Calculated properties

crystal  system  theory  remark  total electron-impact ionization cross section at 10 eV [Å²]  total electron-impact ionization cross section at 12 eV [Å²]  total electron-impact ionization cross section at 15 eV [Å²]  total electron-impact ionization cross section at 20 eV [Å²]  total electron-impact ionization cross section at 30 eV [Å²]  total electron-impact ionization cross section at 50 eV [Å²]
gaseous Al(O)Me  name: methyloxoaluminium  binary-encounter-Bethe (BEB) theory on G0W0 levels//ωB97X-D3(BJ)  not checked against measurements  0.0639  0.620  1.59  3.47  5.98  7.95